Computed values

According to BLYP, ScBN2 in C2/m, monoclinic (remark: doubtful: it includes the strain energy of another functional's geometry) has a formation energy of -1.1 eV/atom.
According to PBE+D3(BJ), a sheet of WMoTe4 in C2/m (3 layers) has a mean distance to the nearest neighbour of 2.720 Å, a height between the outermost atoms of 17.38 Å and a mean spacing of the layers of 6.864 Å.
According to r2SCAN meta-GGA, N substituting for Si in diamond cubic Si in Fd-3m (1 in 54) has a lattice constant a of 5.401 Å, a mean distance from the doped site to its 4 nearest neighbours of 2.046 Å and a change in volume per atom of -2.200 %.
At the r2SCAN meta-GGA level, Ga4P2AsSb in R3m, rhombohedral (remark: doubtful: it includes the strain energy of another functional's geometry) shows a formation energy of -0.4 eV/atom.